- LaAsIn₂O₆ in P3̄m1: MACE-MPA-0+D3(BJ) (machine-learned potential) bulk modulus B_0 119 GPa
- cubic perovskite YAlO₃: GGA-PBE a 3.713 Å, density ρ 5.317 g/cm^3, average nearest-neighbor distance 2.010 Å; vs experimental value: YAlO3 (orthorhombic perovskite, Pnma): density = 5.35 g/cm³